Simulation summary

Q: What does r2SCAN give for La₃Pt₂Al₄ in No. 12?
A: The interband imaginary permittivity ε″ at 0.5 eV is 79, the interband imaginary permittivity ε″ at 0.75 eV is 51, the interband imaginary permittivity ε″ at 1 eV is 35, the interband imaginary permittivity ε″ at 1.25 eV is 28, the interband imaginary permittivity ε″ at 1.5 eV is 24 and the interband imaginary permittivity ε″ at 2 eV is 16.

Q: What does r2SCAN give for Sc3Ru3AlGe2 in P-62m?
A: The interband imaginary permittivity ε″ at 3 eV is 23 and the interband imaginary permittivity ε″ at 5 eV is 7.7.

Q: What does r2SCAN give for Ba₂Sn₆Bi in No. 164?
A: The interband imaginary permittivity ε″ at 0.5 eV is 95, the interband imaginary permittivity ε″ at 0.75 eV is 63, the interband imaginary permittivity ε″ at 1 eV is 44, the interband imaginary permittivity ε″ at 1.25 eV is 35, the interband imaginary permittivity ε″ at 1.5 eV is 28 and the interband imaginary permittivity ε″ at 2 eV is 20.

Q: What does r2SCAN give for Na6PdAu2 in R-3m?
A: The interband imaginary permittivity ε″ at 3 eV is 3.0 and the interband imaginary permittivity ε″ at 5 eV is 2.0.

Task: estimate the r2SCAN result for Zr₂RhAu₃ in No. 99.
Answer: interband imaginary permittivity ε″ at 0.5 eV 32, interband imaginary permittivity ε″ at 0.75 eV 20, interband imaginary permittivity ε″ at 1 eV 18, interband imaginary permittivity ε″ at 1.25 eV 12, interband imaginary permittivity ε″ at 1.5 eV 12 and interband imaginary permittivity ε″ at 2 eV 18

Task: estimate the r2SCAN result for Ti3Ta2Nb2 in C2/m.
Answer: interband imaginary permittivity ε″ at 3 eV 16 and interband imaginary permittivity ε″ at 5 eV 14

Q: What does r2SCAN+rVV10 give for La₆As₃P₂O in No. 12?
A: The interband imaginary permittivity ε″ at 3 eV is 7.0 and the interband imaginary permittivity ε″ at 5 eV is 7.8.

Q: What does r2SCAN give for CaAcMg₂ in No. 225?
A: The interband imaginary permittivity ε″ at 0.5 eV is 47, the interband imaginary permittivity ε″ at 0.75 eV is 39, the interband imaginary permittivity ε″ at 1 eV is 26, the interband imaginary permittivity ε″ at 1.25 eV is 18, the interband imaginary permittivity ε″ at 1.5 eV is 15 and the interband imaginary permittivity ε″ at 2 eV is 16.

Q: What does r2SCAN give for Sc₂TiZn in No. 123?
A: The interband imaginary permittivity ε″ at 0.5 eV is 52, the interband imaginary permittivity ε″ at 0.75 eV is 40, the interband imaginary permittivity ε″ at 1 eV is 42, the interband imaginary permittivity ε″ at 1.25 eV is 33, the interband imaginary permittivity ε″ at 1.5 eV is 20 and the interband imaginary permittivity ε″ at 2 eV is 15.

Task: estimate the r2SCAN result for Rh₂TiIn in No. 225.
Answer: interband imaginary permittivity ε″ at 3 eV 29 and interband imaginary permittivity ε″ at 5 eV 8.7

Q: What does r2SCAN give for CrFe₆Ge in No. 123?
A: The interband imaginary permittivity ε″ at 3 eV is 16 and the interband imaginary permittivity ε″ at 5 eV is 8.1.

Task: estimate the r2SCAN result for La2ScAg in Imm2.
Answer: interband imaginary permittivity ε″ at 0.5 eV 108, interband imaginary permittivity ε″ at 0.75 eV 62, interband imaginary permittivity ε″ at 1 eV 42, interband imaginary permittivity ε″ at 1.25 eV 30, interband imaginary permittivity ε″ at 1.5 eV 22 and interband imaginary permittivity ε″ at 2 eV 19

Q: What does r2SCAN give for Rh₂GeAs in No. 26?
A: The interband imaginary permittivity ε″ at 3 eV is 17 and the interband imaginary permittivity ε″ at 5 eV is 12.

Q: What does r2SCAN give for Cu4AuSb in F-43m?
A: The interband imaginary permittivity ε″ at 3 eV is 13 and the interband imaginary permittivity ε″ at 5 eV is 7.1.

Q: What does r2SCAN give for Sc₅Au₄Zn in No. 123?
A: The interband imaginary permittivity ε″ at 0.5 eV is 82, the interband imaginary permittivity ε″ at 0.75 eV is 32, the interband imaginary permittivity ε″ at 1 eV is 15, the interband imaginary permittivity ε″ at 1.25 eV is 9.3, the interband imaginary permittivity ε″ at 1.5 eV is 9.1 and the interband imaginary permittivity ε″ at 2 eV is 7.1.

Task: estimate the r2SCAN result for Ca₂Pd₅Si₃ in No. 72.
Answer: interband imaginary permittivity ε″ at 0.5 eV 121, interband imaginary permittivity ε″ at 0.75 eV 61, interband imaginary permittivity ε″ at 1 eV 37, interband imaginary permittivity ε″ at 1.25 eV 27, interband imaginary permittivity ε″ at 1.5 eV 22 and interband imaginary permittivity ε″ at 2 eV 11